{"formula": "Cu2Au7", "sg": "P-62m", "case": "substitutional Zn impurity at the Au site (ZnAu) (12-fold site), substitution level 1/21", "xc": "HSE06 hybrid DFT", "energy of substitution [eV]": -0.65}